## Gd<sub>4</sub>Ni<sub>13</sub>C<sub>4</sub> (Cmmm, orthorhombic)
r2SCAN results
magnetization M: 1.30 μ_B/atom

## SrAgAu<sub>2</sub>Ge (Imm2, orthorhombic)
r2SCAN results
lightness (L*): 79
redness (a*): 0.00
b* coordinate in CIELAB colour space: -3
C*: 3

## La<sub>9</sub>Mg<sub>3</sub>Co<sub>2</sub> (P-3m1, trigonal)
r2SCAN results
nearest-neighbour La–Co distance: 2.66 Å
nearest-neighbour La–Mg distance: 3.72 Å

## CaPt<sub>2</sub>Al (P6<sub>3</sub>/mmc, hexagonal)
r2SCAN results
lightness (L*): 74
redness (a*): 6
b* coordinate in CIELAB colour space: -3
C*: 7

## Ru<sub>5</sub>Al<sub>6</sub>Ge (Immm, orthorhombic)
r2SCAN results
mean atoms-in-molecules (AIM) basin volume for Ru: 22.6 Å3
mean atoms-in-molecules (AIM) basin volume for Al: 5.2 Å3
mean atoms-in-molecules (AIM) basin volume for Ge: 18.3 Å3

## Li<sub>2</sub>Zr<sub>2</sub>Ir<sub>2</sub>SnGe (P-4m2, tetragonal)
r²SCAN shifted to the HSE06 gap results
calculated excess of the optical onset over the energy gap: 0.49 eV
absorption threshold for vertical transitions at α = 10 μm⁻¹: 2.67 eV
direct optical absorption coefficient α at λ = 589 nm: 0.00 per μm
maximum theoretical PV efficiency for a 0.5-micrometer-thick absorber (direct absorption only): 9.1 %

## beta-KBiSe<sub>2</sub>
r²SCAN+rVV10 results
in-plane electron effective mass m*<sub>ab</sub>: 0.15 m_e
m<sub>e</sub>* along c: 1.5 m_e

## Li4PdGeO6 (C2)
r2SCAN results
energy separation ΔE to the next valence band: 0.17 eV

## NiCuZn (I4mm)
r2SCAN results
main component V<sub>zz</sub> of the EFG tensor at Ni: 1.66 ×10²¹ V/m²
EFG asymmetry parameter η at the Ni site: 0.00
Ni quadrupolar coupling magnitude: 6.51 MHz
highest zero-field quadrupole resonance frequency of the Ni nuclei: 3.26 MHz
main component V<sub>zz</sub> of the EFG tensor at Cu: 1.21 ×10²¹ V/m²
EFG asymmetry parameter η at the Cu site: 0.00

## La<sub>2</sub>Rh<sub>2</sub>Al (C2/c, monoclinic)
r2SCAN results
reflectivity for light of wavelength 450 nm: 52 %
reflectivity for light of wavelength 550 nm: 50 %
reflectivity for light of wavelength 633 nm: 54 %
reflectivity for light of wavelength 650 nm: 54 %

## Lu<sub>5</sub>Si<sub>3</sub> (P6<sub>3</sub>/mcm, hexagonal)
r2SCAN results
second-order elastic constant C<sub>11</sub>: 200 GPa
second-order elastic constant C<sub>12</sub>: 47.5 GPa
second-order elastic constant C<sub>13</sub>: 33.6 GPa
second-order elastic constant C<sub>33</sub>: 147 GPa
second-order elastic constant C<sub>44</sub>: 62.2 GPa

## HfRhAu<sub>2</sub> (P4/nmm, tetragonal)
r2SCAN results
imaginary part of the interband dielectric function at 3 eV: 15
imaginary part of the interband dielectric function at 5 eV: 11